| formula | symmetry | functional | elastic stiffness coefficient c44 [GPa] | Voigt-Reuss-Hill Poisson ratio ν_VRH | polycrystalline longitudinal sound velocity [km/s] | S-wave velocity of the polycrystalline material [km/s] | θD from elastic constants [K] |
|---|---|---|---|---|---|---|---|
| ZnGeSe2 | R-3m | PET-MAD-S 1.6 (machine-learned potential) | 32.30 | 0.296 | 4.377 | 2.358 | 286.2 |